## LaNiGe [P63/mmc], (11-20) surface, 6.2 Å film
r2SCAN+rVV10 results
DOS near E$_F$ (about ±0.2 eV): 1.097 states/eV per atom

## orthorhombic Ta$_3$V$_2$Mo$_3$(010) surface [Immm, #71], slab thickness = 11.2 Å
HSE06 hybrid DFT results
DOS near E$_F$ (about ±0.2 eV): 0.741 states/eV per atom

## PdPtGe [P3m1]
v2-sregTM results
DOS near E$_F$ (about ±0.2 eV): 0.291 states/eV per atom

## orthorhombic YGe$_3$(100) surface [Cmcm, #63], slab thickness = 8.0 Å
r2SCAN meta-GGA results
remark: doubtful
DOS near E$_F$ (about ±0.2 eV): 0.556 states/eV per atom

## rhombohedral W$_5$Mo$_3$(10$\bar{1}$0) surface [R32, #155], slab thickness = 6.1 Å
DFT (PBEsol) results
DOS near E$_F$ (about ±0.2 eV): 0.995 states/eV per atom

## tetragonal Mg$_4$MnPd$_5$ [P4/mmm, #123]
DFT (PBEsol) results
remark: not the ground state; doubtful
DOS near E$_F$ (about ±0.2 eV): 0.312 states/eV per atom

## tetragonal TaPtZn$_2$(110) surface [P4mm, #99], slab thickness = 4.0 Å
vdW-DF3-opt1 results
remark: doubtful
DOS near E$_F$ (about ±0.2 eV): 0.720 states/eV per atom

## cubic ZrNbRu$_2$ [Fm$\bar{3}$m, #225]
TASK results
DOS near E$_F$ (about ±0.2 eV): 0.824 states/eV per atom
average Fermi velocity: 3.913 10⁵ m/s

## Pd8AuIn2 [Immm], (001) surface, 18.0 Å film
HSE06 hybrid DFT results
DOS near E$_F$ (about ±0.2 eV): 0.311 states/eV per atom

## orthorhombic BaMg$_2$Au(001) surface [Cmcm, #63], slab thickness = 4.2 Å
r2SCAN+SOC results
DOS near E$_F$ (about ±0.2 eV): 0.848 states/eV per atom

## tetragonal Hf$_5$RuRh$_4$ [P4/mmm, #123]
HSE06 hybrid DFT results
DOS near E$_F$ (about ±0.2 eV): 0.508 states/eV per atom

## hexagonal MgScGa [P6$_3$/mmc, #194]
SCAN+rVV10 results
DOS near E$_F$ (about ±0.2 eV): 0.227 states/eV per atom

## Pd$_8$Au$_3$, slab model of the (100) surface, ~8 Å thick ({510} of the parent cubic lattice)
HSEsol results
DOS near E$_F$ (about ±0.2 eV): 0.699 states/eV per atom

## orthorhombic ScZrZn$_2$(010) surface [Cmcm, #63], slab thickness = 4.7 Å
DFT (PBEsol) results
DOS near E$_F$ (about ±0.2 eV): 1.466 states/eV per atom

## Pd2GeSi [P21], (100) surface, 4.9 Å film
r2SCAN+rVV10 results
DOS near E$_F$ (about ±0.2 eV): 0.297 states/eV per atom

## NbIr, slab model of the (101) surface, film thickness ~9 Å
MGGAC results
DOS near E$_F$ (about ±0.2 eV): 0.795 states/eV per atom